Q: What does hybrid DFT (HSE06) give for intermetallic TiAg in Pmma, #51 ((010) plane strained biaxially by -1.2%)?
A: The lowest ω_opt(Γ) (< 0 if imaginary) is 91.35 cm-1.

Task: estimate the hybrid DFT (HSE06) result for Na2TiTeO6 in R3, #146 ((0001) plane strained biaxially by -1.6%).
Answer: lowest ω_opt(Γ) (< 0 if imaginary) 161.5 cm-1

Task: estimate the SevenNet-l3i5 (machine-learned potential) result for Cs2KOCl in P4/mmm.
Answer: lowest ω_opt(Γ) (< 0 if imaginary) -47.90 cm-1

Task: estimate the DFT (PBEsol) result for intermetallic YMn2Hg in R3m, #160 (remark: doubtful).
Answer: lowest ω_opt(Γ) (< 0 if imaginary) 107.5 cm-1

Q: What does PET-OMat-S (machine-learned potential) give for intermetallic IrAgCu2 in P4/mmm, #123 (at 5 GPa)?
A: The lowest ω_opt(Γ) (< 0 if imaginary) is 91.01 cm-1.

Task: estimate the DFT (PBEsol) result for orthorhombic NiGe in Pnma (-0.8% biaxial strain in the (010) plane).
Answer: lowest ω_opt(Γ) (< 0 if imaginary) 104.0 cm-1

Q: What does PET-OMat-S (machine-learned potential) give for In3Al4Sb7 (indium aluminum antimonide) in R3m, #160?
A: The lowest ω_opt(Γ) (< 0 if imaginary) is 22.64 cm-1.

Q: What does HISS give for Hf2Ta2Al3 in P6/mmm?
A: The lowest ω_opt(Γ) (< 0 if imaginary) is 81.07 cm-1.

Task: estimate the hybrid DFT (HSE06) result for B4N2PAs in P3m1, #156 (+2.25% shear deformation between [11-20] and [0001]).
Answer: lowest ω_opt(Γ) (< 0 if imaginary) 135.2 cm-1

Task: estimate the DFT (PBEsol) result for Cu2HgSnSe3Te in Cm (-1.5% biaxial strain in the (010) plane, other dimensions held).
Answer: lowest ω_opt(Γ) (< 0 if imaginary) 30.93 cm-1

Q: What does DFT (PBEsol) give for Ba2CuAuO4 in C2/m?
A: The lowest ω_opt(Γ) (< 0 if imaginary) is 37.91 cm-1.

Task: estimate the PET-OMat-S (machine-learned potential) result for ordered In0.5Al2.5N2Sb in R3, #146.
Answer: lowest ω_opt(Γ) (< 0 if imaginary) 60.85 cm-1

Q: What does rev-vdW-DF2 give for 2H-TaSe2 in P63/mmc (+3.38% shear strain between [1-100] and [0001])?
A: The lowest ω_opt(Γ) (< 0 if imaginary) is 15.58 cm-1.

Task: estimate the DFT (LDA) result for Cs2SnBrI3 in Immm.
Answer: lowest ω_opt(Γ) (< 0 if imaginary) 19.26 cm-1

Task: estimate the hybrid DFT (HSE06) result for BiAlPAs in P-4m2, #115.
Answer: lowest ω_opt(Γ) (< 0 if imaginary) -90.45 cm-1

Q: What does r²SCAN+D3(BJ) give for Sb4Se4BrCl3 in P3m1 (-2.4% uniaxial strain along [1-100])?
A: The lowest ω_opt(Γ) (< 0 if imaginary) is 24.13 cm-1.